Simulation summary

1. manganese iron boride MnFe3B4 (space group Pm): DFT-r2SCAN mass per unit volume 6.69 g/cm^3, energy above the convex hull of competing phases 22 meV atom⁻¹, cohesive energy per atom 5.55 eV per atom, D(EF) 0.46 per eV per atom